First-principles data

r2SCAN+rVV10 predicts that the reaction O-H* + MoCl5 → O-MoCl4* + HCl at a full inhibitor layer of butylphosphonic acid (bound by BuPO3H2 + OH* → PC4H10O3* + H2O; 4.7 per nm²), less one molecule per cell, on amorphous Ta2O5 surface bearing 4.7 OH groups per nm² (supercell area of 1.27 nm²) (remark: not checked against measurements; from a constrained structure, not a true saddle; one patch of a glass that a learned potential made; the reference layer relaxed to a lower form; the slab has a lower form) has a transition-state energy relative to the separated reactants of 1.15 eV, an activation energy Ea referenced to the adsorbed state of 2.43 eV and a TS energy on the inhibited surface relative to that on the uninhibited surface, each at its best site of 3.30 eV.
optB88-vdW//r2SCAN+rVV10 predicts that the reaction Mo(CO)6 → Mo(CO)5* + CO* (with further changes of bonds) on bare TiSi2(001) in the C54 phase (supercell area of 1.57 nm²) (remark: r2SCAN+rVV10 missed its lab check on barriers; other bonds change too; the slab has a lower form) has a transition-state energy relative to the separated reactants of -2.36 eV.
one-shot HSE06 on r2SCAN+rVV10 orbitals and geometries gives a substrate-free Hf0.5Zr0.5O2 film 8 cation layers thick, cut parallel to the (-101) plane of the monoclinic P21/c crystal (35 Å² in-plane cell with alternate Hf and Zr layers, 3 O removed and 3 NH substituted at each of the two surfaces) (remark: not checked against measurements) a surface energy (mean of both faces, relative to the crystal and free NH3 and H2O at 0 K) of 2.68 J m⁻², a total energy referenced to the monoclinic (P21/c) bulk crystal and isolated NH3 and H2O at T = 0 K of 731.7 meV per cation and a ΔE_rxn of the bare slab with NH3, evolving H2O, per O exchanged for NH (negative if exothermic) of 0.920 eV.
PBEsol on HSE06 geometries gives Ga on the N site (Ga(N)) in GaN (charge 0, spin 1, about C3v symmetry, nucleus: Ga with 4 Ga at 2.22 to 2.31 Å, part of the defect and with the most spin) an e²qQ/h for ⁶⁹Ga of -79.2 MHz and a Voronoi spin population of the atom of 0.626 electrons.
PBEsol ΔSCF on r2SCAN geometries predicts that O at an interstitial site adjacent to F at an interstitial site (O(i)–F(i)) in zinc-blende SiGe [F-43m] (an ordered alloy, charge -1, atom: F with 1 Si at 1.78 Å, part of the defect) (remark: such values missed their lab check, which had only other elements; one k-point can split like atoms by about 0.3 eV) has a F 1s core-level shift with respect to the fluorine interstitial in the -1 charge state of 0.34 eV.
r2SCAN meta-GGA gives an In atom (neighbours O at 2.06, 2.10, 2.12 and 2.15 Å; H at 1.88 Å; nearest metal Ga at 3.18 Å; 1.88 Å from the defect) at interstitial H (charge -1; as H on metal; nearest metals In at 1.9 Å, In at 1.9 Å, In at 2.8 Å, In at 3.0 Å and In at 3.3 Å) in amorphous In-Ga oxide (In:Ga = 2:1) (remark: such values missed their lab check, which had only other elements; a learned potential made the glass; usually not the lowest form at this charge; includes a lasting rearrangement of the glass) a quadrupole coupling constant C_Q of ¹¹⁵In of 191 MHz and an electric-field-gradient (EFG) asymmetry η of 0.61.
r2SCAN+rVV10 gives HfCp(NMe2)3 adsorbed on bare anatase TiO2(101) (coverage 0.52 × 10¹⁴ cm⁻², molecular state) (remark: the gap nearly closes, so it's sensitive to the cell and method) a shortest bond from adsorbate Hf to surface O of 2.32 Å, a shortest bond from adsorbate N to surface Ti of 2.12 Å, a largest Δd(Hf-N) on adsorption of 0.288 Å, a largest Δd(Hf-C) on adsorption of -0.045 Å and a largest Δd(C-N) on adsorption of 0.033 Å.
r2SCAN on r2SCAN+rVV10 geometries gives the reaction B-N + H2O → B-OH + H-N of one molecule with one B-N bond in amorphous SiBCN containing 8 atomic percent hydrogen (modeled as Si28B24N54C8H10) (single typical site: bond length 1.43 Å, B under attack with 3 N neighbors, departing N with 3 B neighbors and angles to the bond of 111° and 123°) (remark: the same calculation in r2SCAN+rVV10 missed its lab check on reaction energies; the glass is a bond-switching model; this glass's gap and easiest reactions may be those of defects; the attacked bond doesn't fully break) a reaction energy relative to the gas-phase molecule and the pristine glass (negative = exothermic) of 0.46 eV.
DD-r2SCAN gives a substitutional Ir impurity at the Ga site (Ir(Ga)) in InGaZnO4 [P2/m] (ordered cation distribution, stable (not metastable) configuration for each charge state) (remark: the supercell may bias an open shell's anisotropy; not checked against measurements) a P_min (q = 0), lowest principal value of the elastic dipole tensor Pij (P > 0 for expansion) of 4.8 eV, an intermediate principal elastic dipole component, charge 0 (sign convention: positive = expansive) of 6.7 eV and a largest principal value of the elastic dipole tensor in charge state 0 (positive for lattice expansion) of 10.9 eV.
r2SCAN+rVV10 gives antipolar orthorhombic (Pbca) ZrO2 with Ge on 6.25% of cation sites and uncompensated O vacancies on 1.56% of O sites (cell and ions relaxed to zero stress, single Zr30Ge2O63 SQS cell) an ECN(Ge) of 4.4, a mean bond length of germanium atoms of 1.968 Å, an ECN(Zr) of 6.7, a mean bond length of zirconium atoms of 2.144 Å, an ECN(O) of 3.3 and a mean bond length of oxygen atoms of 2.130 Å.
ωB97M-V/SMD//B3LYP-D4 predicts that the aqueous cleavage of the Ga-O bond of Ga(OH)2(H2O)-OGa(OH)2(H2O) (a cluster model of Ga2O3) by HF with H3O⁺ (3 further explicit waters, etchant at 1 mol/L, its parts already together, a path on which the metal first binds the new group) (remark: this method missed its lab check; includes the metal's uptake of water; the metal may hold too few waters; forms with a further bridge, which can be much lower, were left out) has a G_rel of the reactant complex (RC) at 25 °C, with the infinitely separated reactants set to zero of -39.7 kJ mol⁻¹, a relative Gibbs energy of TS1 (Ga-F formation, 25 °C, separated reactants taken as zero) of -14.3 kJ mol⁻¹, an intermediate free energy referenced to the free reactants (bond not yet broken, entering group other than water bonded to the metal, 25 °C) of -88.4 kJ mol⁻¹, a free-energy change from the separated reactants to the second transition state (Ga–O bond scission accompanied by hydrogen transfer) at 25 °C of -37.3 kJ mol⁻¹ and a product-complex free energy at 25 °C, referenced to the free reactants of -49.9 kJ mol⁻¹.
HSE06 on r2SCAN+rVV10 geometries predicts that wurtzite AlN co-doped with Mg (33.3% of cation sites) and V (16.7% of cation sites) (cell and ions relaxed to zero stress, single Al24Mg16V8N48 SQS cell) (remark: this method missed its lab check) has a theoretical energy band gap (counting any defect levels) of 1.50 eV.
RPBE on r2SCAN+rVV10 geometries predicts that one Ni atom on a free-standing trigonal-prismatic (1H) MoTe2 monolayer lacking one Te atom in the upper face and the Te atom directly beneath it (remark: the same calculation in r2SCAN+rVV10 missed its lab check) has an E_ads at the most favorable site, referenced to the isolated atom, positive for binding of 3.32 eV and a ΔETS for atom permeation, referenced to the gas-phase atom of -2.54 eV.
r2SCAN meta-GGA predicts that an O atom (bonded to 3 In and 1 Zn; 3.09 Å from the defect) at an O vacancy holding one H (charge -1; as H on metal; the missing O was bonded to 2 In and 2 Zn; nearest metals Zn at 1.9 Å, Zn at 2.0 Å, In at 2.2 Å, In at 2.4 Å and Zn at 3.3 Å) in amorphous In-Zn oxide (In:Zn = 1:2) (remark: not checked against measurements; a learned potential made the glass; it may ionize in a larger cell; metals trap two of the electrons, and in HSE06 such forms are almost never as stable as charge +1; without the cell's charged background, about 0.2 eV higher per unit of positive charge; with the core hole its sign may differ) has an initial-state oxygen 1s core-electron binding energy minus its mean value in the film without defects of 0.08 eV and an initial-state O 1s core-level binding energy shift relative to the same atom in the defect-free structure of 0.14 eV.
r2SCAN meta-GGA predicts that an O atom (bonded to 3 In and 1 Ga; 3.97 Å from the defect) at interstitial H (charge +1; as a hydroxyl; nearest metals In at 2.5 Å, In at 2.7 Å, In at 2.7 Å, In at 2.9 Å and In at 3.0 Å) in In-Ga-O in the amorphous phase (In:Ga at. ratio 3:1) (remark: such values missed their lab check; a learned potential made the glass; includes a lasting rearrangement of the glass) has a ¹⁷O QCC (C_Q) of 2.18 MHz and an electric-field-gradient (EFG) asymmetry η of 0.86.
PBEsol on r2SCAN+rVV10 geometries predicts that a free-standing (100) slab of tetragonal (P42/nmc) HfO2 with 8 cation layers (uncapped and unpassivated, modeled in a 1×2 cell, hkl referred to a 3.6 × 3.6 × 5.2 Å unit cell) (remark: not checked against measurements; it may have no barrier to the lower form; only metastable) has a surface energy (mean of both faces) of 1.54 J m⁻², an excess energy over the monoclinic bulk crystal (space group P21/c) of 577.4 meV per cation and a vacuum-level difference ΔE_vac between the two sides (absolute value) of 0.44 eV.